Calculated properties

Compound, Case, Theory, Remark, Result
reaction MoCp(CO)2(NO)* → MoCp(CO)2* + NO* on Mo(110) precovered with 11.4 O per nm², 1.75 nm² cell, rev-vdW-DF2, "the layer has a lower arrangement that the search missed; the layer rearranges into a higher form than its reference, and a lower one may exist", "Mo-N bond length in the transition state (breaking bond) 2.92 angstrom; magnitude of the imaginary vibrational wavenumber at the saddle point, slab kept rigid 112 1/cm; transition-state net Bader charge of the adsorbate -1.12 e; change in forward activation energy on including zero-point energy -0.01 eV"
hydroxylated m-ZrO₂(001) (7.5 μ-OH per nm²), "band of the bend of OH bonded to two Zr (the highest in wavenumber of 3 such; 2 modes per cell) at the reacting site before the step O-H* + HfCl4 → O-HfCl3* + HCl, 1.1 nm² cell", PBEsol, such values missed their lab check in r2SCAN+rVV10, intensity-weighted average harmonic wavenumber 1043 1/cm